The reaction Hthd → C11H19O2* + H* (by C-H scission; Hthd = 2,2,6,6-tetramethyl-3,5-heptanedione (enol)) on bare Cu(111) (1.48 nm² cell, gas at 10 Pa) was studied in transition-state theory on optB88-vdW//r2SCAN+rVV10 (remark: r2SCAN+rVV10 missed its lab check on sticking probabilities; with estimated vibrations), where its log10 of the first-order rate constant for reaction of the adsorbed species, in s⁻¹, at 250 °C equals -0.3.
Within transition-state theory on rev-vdW-DF2//r2SCAN+rVV10, the reaction Ru(tmm)(CO)3 → Ru(tmm)(CO)2* + CO* (Ru(tmm)(CO)3 = tricarbonyl(trimethylenemethane)ruthenium) at a full inhibitor layer of acetylacetone (enol) (bound by Hacac → C5H7O2* + ½ H2; 2.5 per nm²), less one molecule per cell, on clean Ru(0001) (cell footprint 1.57 nm², gas pressure set to 10 Pa) (remark: not checked against measurements; from a constrained structure, not a true saddle; the top may be a constrained point on the way into the layer; with estimated vibrations) is found to have a log10 of the first-order rate constant for reaction of the adsorbed species, in s⁻¹, at 250 °C of 5.3.